InAgO (indium silver oxide) (Cmme) / GGA-PBEsol / crystal density 7.211 g/cm3 / average distance from each atom to its closest neighbor 2.140 Å / a-axis lattice constant 6.465 Å / b-axis lattice constant 8.612 Å / lattice constant c 3.949 Å / mean distance d_avg of the 2 nearest atoms from the Ag site 2.084 Å
orthorhombic silicon disulfide, +2.4% biaxial strain parallel to (001) / PBE+D3(BJ) / lowest optical phonon frequency at Γ (imaginary shown as negative) 70.52 cm⁻¹ / orientationally averaged electronic relative permittivity ε_r,∞ 4.034 / zero-frequency electronic refractive index (directional average) 2.008